DFT results

Q: What does LAK on r2SCAN geometries give for a Ga atom (bonded to 5 O at 1.87 to 2.00 Å) in amorphous oxide of Ga and Zn in the atomic ratio 2:1 (defect-free, melt-quenched sample 5) (remark: such values missed their lab check; a learned potential made the glass)?
A: The quadrupole coupling C_Q of ⁷¹Ga is 17.6 MHz.

Task: estimate the r²SCAN result for a Ga atom (neighbours O at 1.93, 1.96, 1.96, 2.01 and 2.23 Å; H at 1.64 Å; nearest metal Ga at 2.90 Å; 1.64 Å from the defect) at interstitial H (charge -1; as H on metal; nearest metals Ga at 1.6 Å, Ga at 2.0 Å, Ga at 2.7 Å, Ga at 2.9 Å and Ga at 2.9 Å) in amorphous Ga₂O₃ (a-Ga₂O₃) (remark: such values missed their lab check; a learned potential made the glass; usually not the lowest form at this charge).
Answer: quadrupole coupling C_Q of ⁷¹Ga 23.4 MHz and field-gradient asymmetry η 0.83